Calculated properties

r2SCAN+rVV10 predicts that the etch step *Al + *OH + HF(g) + HF(g) → *Al-F + HF(g) + H2O(g) (HF turning OH into H2O, with a second HF as the proton's relay) on amorphous Al2O3 with an OH coverage of 7.2 nm⁻² (1.11 nm² cell) (remark: not checked against measurements; one patch of a glass that a learned potential made; the surface is metastable, as it has a lower form) has an energy of reaction between the separated reactants and the separated products of -0.66 eV, an overall reaction energy at the most favorable site found, separated reactants to separated products of -0.73 eV, an energy of the adsorbed product state with respect to the separated reactants of -1.79 eV and an energy to desorb both gaseous products of 1.13 eV.

optB88-vdW//rev-vdW-DF2 predicts that H atom transfer from adsorbed SiH3F to the Si-terminated NiSi2(111) surface, leaving SiH2F* (remark: not checked against measurements) has a reaction energy for separately adsorbed reactants and products of -0.67 eV.

optB88-vdW//r2SCAN+rVV10 predicts that the reaction [C6H4N3]* + MoO2Cl2 → Cl* + [C6H4N3]MoO2Cl at a full inhibitor layer of benzotriazole (bound by benzotriazole + NH2* → C6H4N3* + NH3; 3.4 per nm²) on a-Si3N4 slab terminated by NH2 (4.3 nm⁻²) and NH (4.3 nm⁻²) (1.16 nm² cell) (remark: not checked against measurements; its edge-sharing tetrahedra may be unusually reactive; one patch of a glass that a learned potential made; the slab has a lower form) has a ΔE, separated reactants → adsorbed products of 0.19 eV and an E(separated products) − E(separated reactants) of 0.96 eV.

optB88-vdW//rev-vdW-DF2 gives the ALD surface step N2H4* + Br* → NH2NH* + HBr* on Mo(110) with 5.3 nm⁻² of preadsorbed Br (1.12 nm² cell) (remark: not checked against measurements; the layer rearranges into a higher form than its reference, and a lower one may exist) a reaction energy for separately adsorbed reactants and products of 1.06 eV.

r2SCAN+rVV10//rev-vdW-DF2 gives the reaction HBr* → Br* + H* on Si-terminated ZrSi2(021) (axes c < a < b) (remark: not checked against measurements) a reaction energy for separately adsorbed reactants and products of -2.25 eV.

r2SCAN on r2SCAN+rVV10 geometries predicts that the reaction P=O + NH3 → P(NH2)-OH of one molecule with one P=O bond in P-doped silica glass (PSG, atomic P/Si = 1/8, Si32P4O74 supercell) (at one 1.45 Å bond picked as typical, with the attacked P bonded to 4 O, and the double bond's O to 1 P) (remark: the same calculation in r2SCAN+rVV10 missed its lab check on reaction energies; the glass is a bond-switching model; other bonds change too) has an energy change on reaction, starting from the free gas and the gas-free glass (negative when favoured) of 0.79 eV.

optB88-vdW//rev-vdW-DF2 predicts that the reaction CH2C* → CH2* + C* on W(110) (remark: not checked against measurements) has a reaction energy for separately adsorbed reactants and products of -0.26 eV.

r2SCAN+rVV10//rev-vdW-DF2 gives CH2CHCHO* → CH2CHCO* + H* on Ru(0001) (remark: not checked against measurements) a reaction energy for separately adsorbed reactants and products of -0.42 eV.

optB88-vdW//rev-vdW-DF2 predicts that the reaction cyclo[C(CH2CH3)CH2CH2CH2CH]* → cyclo[C(CH2CH3)CH2CH2CHCH]* + H* on Ir(111) (remark: not checked against measurements) has a reaction energy for separately adsorbed reactants and products of -0.22 eV.

HSE06-D3(BJ)//r2SCAN+rVV10 gives the reaction O-H* + (O)2Hf(NEtMe)2* → (O)3Hf(NEtMe)* + HNEtMe (later ligand exchange; following O-H* + Hf(NEtMe)4 → O-Hf(NEtMe)3* + HNEtMe and then O-H* + O-Hf(NEtMe)3* → (O)2Hf(NEtMe)2* + HNEtMe; the grafted Hf is bonded to three O of the surface) on monoclinic HfO2(001) ALD starting surface with 7.6 bridging hydroxyls (OH) per nm² (1.06 nm² cell) (remark: not checked against measurements) a reaction energy to separated products at the most favorable site found of 0.81 eV.

ωB97M-V//r2SCAN+rVV10 gives the reaction [C6H4N3]* + Ru(tmm)(CO)3 → [C6H4N3]Ru(tmm)(CO)2* + CO (Ru(tmm)(CO)3 = tricarbonyl(trimethylenemethane)ruthenium) at a full inhibitor layer of benzotriazole (bound by benzotriazole + OH* → C6H4N3* + H2O; 2.1 per nm²) on amorphous SiO2 with 4.1 OH/nm² (1.45 nm² cell) (remark: not checked against measurements; one patch of a glass that a learned potential made; the separated products may be too high; the slab has a lower form) an E(separated products) − E(separated reactants) of 0.07 eV.

optB88-vdW//rev-vdW-DF2 predicts that the loss of one H atom from adsorbed CH3CH2CH2 to the Al/Ni-terminated NiAl(110) surface, leaving CH3CHCH2* and H* (remark: not checked against measurements) has a reaction energy for separately adsorbed reactants and products of 0.13 eV.

r2SCAN+rVV10//rev-vdW-DF2 gives the dissociation step *CCHCHCHC → *CHCHCHC + *C on the Si-terminated (110) facet of Mo3Si (remark: not checked against measurements) a reaction energy for separately adsorbed reactants and products of 0.70 eV.

rev-vdW-DF2//r2SCAN+rVV10 gives the reaction Al (second layer) + Si (top layer) → Al (top layer) + Si (second layer) (direct exchange between the top two layers; the two bonded atoms swap places directly, with no adatom or vacancy to help) on bare Si(001)-(2×1) surface, biaxial strain −3.0% (2.22 nm² cell) (remark: not checked against measurements; the reference surface relaxed to a lower form) an E_rxn of -0.38 eV and an E_rxn to the product, at the best site located of -0.48 eV.

RPBE//rev-vdW-DF2 gives the dissociation step *CHCHCHCHCH → *CHCHCH + *C2H2 on the (110) facet of RhAl terminated by both Al and Rh (remark: not checked against measurements) a reaction energy for separately adsorbed reactants and products of -0.06 eV.

optB88-vdW//r2SCAN+rVV10 gives the reaction O-H* + HfCl4 → O-HfCl3* + HCl at a full inhibitor layer of (dimethylamino)trimethylsilane (bound by SiMe3(NMe2) + H* → SiC3H9* + C2H7N; 2.5 per nm²) on amorphous Si2N2O surface terminated with 1.7 NH2, 3.4 OH and 3.4 NH groups per nm² (1.18 nm² cell) (remark: not checked against measurements; its edge-sharing tetrahedra may be unusually reactive; one patch of a glass that a learned potential made; the slab has a lower form) an E(separated products) − E(separated reactants) of 1.06 eV.

ωB97M-V//r2SCAN+rVV10 with a CCSD(T) cluster correction gives the reaction SiH2(g) + H* → SiH3* (insertion in a surface bond) at a surface Si atom on Si(001)-2x1:H (2.36 nm² cell) (remark: not checked against measurements; a structure isn't fully relaxed) an overall reaction energy, from the separated reactants to the product of -2.74 eV.

optB88-vdW//rev-vdW-DF2 predicts that the reaction Ti(N(CH3)2)2* → Ti(CH3NCH2)(N(CH3)2)* + H* on Si-terminated C54-TiSi2(111) (remark: this method puts whole depositions too far uphill) has a reaction energy for separately adsorbed reactants and products of 0.38 eV.

rev-vdW-DF2 predicts that the decomposition CH3NCCH2* → CH2CNCH2* + H* over Si-terminated IrSi(011), indexed with b < a < c (remark: not checked against measurements) has a reaction energy for separately adsorbed reactants and products of 0.80 eV.

rev-vdW-DF2 gives the loss of one Cl atom from adsorbed Al(CH3)2Cl to the Al/Ir-terminated IrAl(110) surface, leaving Al(CH3)2* and Cl* (remark: this method puts whole depositions too far uphill) a reaction energy for separately adsorbed reactants and products of 0.28 eV.

HSE06-D3(BJ)//r2SCAN+rVV10 predicts that the reaction AcOH → OAc* + H* (by O-H scission; AcOH = acetic acid) on Cu2O(100) with 5.6 bridging OH per nm² (a model of copper's native oxide) (1.43 nm² cell) (remark: not checked against measurements) has a ΔE, separated reactants → adsorbed products of -0.40 eV.

HSE06-D3(BJ)//r2SCAN+rVV10 gives the reaction O-H* + HfCp(OMe)3 → O-Hf(OMe)3* + CpH (HfCp(OMe)3 = (cyclopentadienyl)trimethoxohafnium) on hydroxylated monoclinic ZrO2(-111), with 4.5 bridging OH per nm² (1.33 nm² cell) (remark: not checked against measurements) a ΔE, separated reactants → adsorbed products of -3.62 eV, an E(separated products) − E(separated reactants) of -2.82 eV and an energy cost of desorbing the volatile by-product of 0.81 eV.

rev-vdW-DF2 gives the dissociation step *CH3N(C)CHC → *CH3NC + *CHC on the (0001) facet of Co (remark: not checked against measurements) a reaction energy for separately adsorbed reactants and products of 0.06 eV.

optB88-vdW//rev-vdW-DF2 gives the reaction Ni(iPr-dad)* + O* → Ni(CH3CH(CH3)NCHCHNC(CH3)CH3)* + OH* on Ni(111) (iPr-dad: 1,4-diisopropyl-1,4-diazabutadiene) (remark: this method puts whole depositions too far uphill) a reaction energy for separately adsorbed reactants and products of 0.25 eV.

rev-vdW-DF2 predicts that the reaction Al(hfac)Cl* → AlCl* + hfac* on Al-terminated θ-CuAl2(001) (hfac: hexafluoroacetylacetonate) (remark: this method puts whole depositions too far uphill; the surface itself rearranges) has a reaction energy for separately adsorbed reactants and products of 0.30 eV.

rev-vdW-DF2//r2SCAN+rVV10 gives the reaction SiH2* → SiH* + H* (decomposition of an adsorbed fragment; the group's H moves to a surface Si atom that is bonded to its site) bridging neighbouring atoms of two dimers in one row (Si and Si) on otherwise clean Si(001)-(2×1) with one subsurface Ge atom directly below the reaction site (2.36 nm² cell) (remark: not checked against measurements; a state with two lone dangling bonds may have a lower, spin-polarized form) an E_rxn of 0.04 eV.

RPBE//rev-vdW-DF2 predicts that PtO2* → PtO* + O* on Pt(111) (remark: this method puts whole depositions too far uphill) has a reaction energy for separately adsorbed reactants and products of -0.02 eV.

rev-vdW-DF2 predicts that the elementary step SiBr2Cl2* → SiBrCl2* + Br* on Si-terminated MoSi2(10-11) (hexagonal phase) (remark: not checked against measurements; the surface itself rearranges) has a reaction energy for separately adsorbed reactants and products of -0.97 eV.

optB88-vdW//rev-vdW-DF2 gives CH2C(ads) → CH2(ads) + C(ads) on Rh(211) (remark: not checked against measurements) a reaction energy for separately adsorbed reactants and products of 0.05 eV.

RPBE//r2SCAN+rVV10 predicts that the etch step (*Ge)2(*GeBr)GeBr → the surface without it + GeBr2(g) (GeBr2 leaving, with its neighbour's Br) on Ge(100)(2×1)-Br, one Br atop each dimer atom (1.28 nm² cell) (remark: r2SCAN+rVV10 missed its lab check on desorption; for the first to leave a perfect terrace) has a ΔE_rxn (to separated products) of 1.69 eV and an energy of the desorbed gaseous product relative to its adsorbed state of -0.28 eV.

optB88-vdW//rev-vdW-DF2 predicts that CH3C* → CH2C* + H* on Ru/Si-terminated RuSi(110) with the CsCl structure (remark: not checked against measurements) has a reaction energy for separately adsorbed reactants and products of 0.09 eV.

rev-vdW-DF2 predicts that the reaction Mo(N(CH3)2)(NH)* + H* → Mo(NH)* + HN(CH3)2* on Mo/N-terminated β-Mo2N(001) (remark: this method puts whole depositions too far uphill; the program warned about an electronic state) has a reaction energy for separately adsorbed reactants and products of 1.22 eV.